Computed values

Na2TlUCl6 (space group R3, rhombohedral)
functional: r2SCAN+U shifted to the HSE06 gap
refractive index at 589 nm (across c): 1.80
refractive index at 589 nm (along c): 1.79